First-principles data

At the Boltzmann equation in r2SCAN level, WB3As5 in P63mc (temperature: 300) shows a lattice thermal conductivity (κxx + κyy + κzz)/3 at 300 K (r2SCAN, BTE) of 81.94 W/mK, a lattice thermal conductivity along the least conductive direction at 300 K (r2SCAN) of 26.75 W/mK, a ratio of the largest to the smallest principal lattice thermal conductivity at 300 K calculated with r2SCAN of 4.1, a mean relative phonon linewidth at 300 K (r2SCAN) of 0.1 % and a relative coherence contribution to the lattice thermal conductivity at 300 K (BTE, r2SCAN) of 0.00 %.
According to r²SCAN, lithium lead bismuth telluride (Li3PbBi3Te7) in R3 has a net magnetic moment μ of 0.0 μB per atom.